PtCuAl₂ (space group P2/m, #10), -3% (001) biaxial strain / LDA / volume per atom 13.2 Å³ per atom
SnGe (space group P6₃mc, #186), pressure: 6 GPa / HSEsol (remark: doubtful: the step to a band edge, which was taken from another method's bands, may not hold here) / calculated E_gap 0.00 eV
PbTi₂SnO₆ (space group P4/mmm, #123), pressure: 6 GPa / PBEsol / change in cell volume -2.881 %
TiYAl2O6 (space group P4/mmm) / revPBE / density of states N(E) averaged over approximately E_F ± 0.2 eV 0.251 states/eV per atom / spin polarisation of the electronic states near the Fermi level 99.98 % / highest spin magnetic moment among all atomic sites 0.901 μ_B